Task: estimate the DFT-r2SCAN result for orthorhombic ZrRu2O6 [#60].
Answer: calculated band-gap energy 0.2 eV

Q: What does DFT-r2SCAN give for cubic ZrMo2O5 [#223]?
A: The calculated band-gap energy is 0.0 eV.

Task: estimate the GW (G0W0 from r²SCAN) result for BN [P63mc].
Answer: calculated band-gap energy 7.8 eV
In the lab, BN (hexagonal, P63/mmc) shows a band gap of 5.97 eV (single crystal).

Q: What does DFT-r2SCAN give for triclinic ZnNbF6 [#2]?
A: The calculated band-gap energy is 0.8 eV.

Q: What does DFT-r2SCAN give for cubic Ra2SiO4 [#198]?
A: The calculated band-gap energy is 3.9 eV.

Task: estimate the DFT-HSE06 result for trigonal ThScAu2InSn [#156].
Answer: calculated band-gap energy 0.0 eV

Q: What does DFT-r2SCAN give for orthorhombic Nb3N4 [#63] (no spin)?
A: The calculated band-gap energy is 0.0 eV.

Q: What does r²SCAN+U give for triclinic Ag3NiNbO5 [#2]?
A: The calculated band-gap energy is 1.5 eV.

Task: estimate the DFT-HSE06 result for monoclinic AgMg2(PO4)2 [#14].
Answer: calculated band-gap energy 2.1 eV

Task: estimate the DFT-r2SCAN result for cubic Cs8PtAu6 [#225].
Answer: calculated band-gap energy 1.2 eV

Task: estimate the DFT-r2SCAN result for cubic La20Mn8AgC12Sb7 [#225].
Answer: calculated band-gap energy 0.0 eV

Task: estimate the r²SCAN+rVV10 result for monoclinic ZnFeZrS7 [#6] (no spin).
Answer: calculated band-gap energy 0.0 eV

Task: estimate the r²SCAN+U result for orthorhombic MnV4O5 [#63].
Answer: calculated band-gap energy 1.7 eV

Q: What does r²SCAN+U give for orthorhombic NFO (NiFe2O4) [#74]?
A: The calculated band-gap energy is 1.6 eV.

Q: What does DFT-HSE06 give for CaCr2S4 [Pnma]?
A: The calculated band-gap energy is 2.1 eV.

Task: estimate the evGW0 result for rhombohedral ScIn(BO3)2 [#148].
Answer: calculated band-gap energy 7.1 eV